Computed values

Q: What does MACE-MPA-0 (machine-learned potential) give for PtSi (Pm-3m)?
A: The E − E(Pnma) is 467.4 meV/atom.

Q: What does LDA give for barium carbonate (R32, #155)?
A: The E − E(Pnma) is 84.38 meV/atom.

Q: What does PET-MAD-S 1.6 (machine-learned potential) give for β-lead fluoride (relaxed from Aea2)?
A: The E − E(Pnma) is -7.26 meV/atom.

Task: estimate the MACE-MPA-0 (machine-learned potential) result for lithium manganese phosphate (I$\bar{4}$, #82).
Answer: E − E(Pnma) 14.99 meV/atom

Task: estimate the PET-OMat-S (machine-learned potential) result for lithium iron phosphate (I$\bar{4}$, #82).
Answer: E − E(Pnma) 64.23 meV/atom

Task: estimate the revPBE+D3(BJ) result for BaI2 (P-62m) (remark: doubtful: it includes the strain energy of another functional's geometry).
Answer: E − E(Pnma) 0.02 meV/atom

Q: What does PBE+D3 give for cesium lead bromide (Amm2, #38) (remark: doubtful: it includes the strain energy of another functional's geometry)?
A: The E − E(Pnma) is 7.84 meV/atom.

Task: estimate the LAK result for NiGe (P63/mmc) (remark: doubtful: it includes the strain energy of another functional's geometry).
Answer: E − E(Pnma) 47.56 meV/atom

Q: What does PBE give for ilmenite TiFeO$_3$ (R$\bar{3}$, #148) (remark: doubtful: it includes the strain energy of another functional's geometry)?
A: The E − E(Pnma) is -88.98 meV/atom.

Q: What does PBE give for strontium stannate (Imma, #74)?
A: The E − E(Pnma) is 6.07 meV/atom.

Task: estimate the PBE+D3(BJ) result for barium chloride (P$\bar{3}$m1, #164).
Answer: E − E(Pnma) 138.8 meV/atom

Task: estimate the LDA result for post-perovskite sodium magnesium fluoride (optimized starting from the Cmc2_1 phase) (remark: doubtful: it includes the strain energy of another functional's geometry).
Answer: E − E(Pnma) 27.57 meV/atom

Task: estimate the vdW-DF-cx result for cubic potassium tantalate (starting from the P4/mbm structure) (remark: doubtful: it includes the strain energy of another functional's geometry).
Answer: E − E(Pnma) -283.0 meV/atom

Task: estimate the PBE+D3(BJ) result for antimony sulfoiodide (P2$_1$/m, #11).
Answer: E − E(Pnma) 35.14 meV/atom

Q: What does SevenNet-0 (machine-learned potential) give for cesium lead iodide (I4/mcm, #140)?
A: The E − E(Pnma) is 31.03 meV/atom.

Task: estimate the WC result for cobalt arsenide (P6$_3$mc, #186) (remark: doubtful: it includes the strain energy of another functional's geometry).
Answer: E − E(Pnma) 381.4 meV/atom